Computed values

According to ωB97X-D3(BJ), gaseous IrCp(CO)(NMe3)⁺ (doublet, cation of: carbonyl(cyclopentadienyl)(trimethylamine)iridium) has a Hirshfeld spin on the bound CO of 0.10 and a Hirshfeld spin population on the trimethylamine ligand of 0.05.
According to ωB97X-D3(BJ), gaseous Pt(allyl)2⁺ (doublet, cation of: bis(allyl)platinum) has an E_ZPE of 3.896 eV.
According to rev-vdW-DF2, TaCl5 adsorbed on the clean RuAl(110) surface (coverage 1.00 per nm², reacted: split into TaCl4 (on Al and Ru) and Cl (on Al and Ru), 1 Ta-Cl bond opened) (remark: the same calculation in r2SCAN+rVV10 missed its lab check; other products may be lower) has an adsorption energy of the reacted state relative to the gas-phase molecule (negative if exothermic) of -3.74 eV.
According to r²SCAN+rVV10, initially bare monoclinic HfO2(-111), after adsorbing 10.7 HF per nm² (1.31 nm² cell) (remark: a rebuilt layer, which a real surface needn't reach) has an avg. Bader partial charge prior to modification, surface Hf binding 1 added F of 2.70 e, a mean QTAIM (Bader) atomic charge of surface Hf in the modified surface, 1 added F attached of 2.75 e, a pre-modification average Hf–O back-bond distance (bonds that remain unbroken) at surface Hf sites that bind 1 added F of 2.129 Å and a mean d(Hf–O) of intact back bonds, post-modification, surface Hf with 1 added F of 2.148 Å.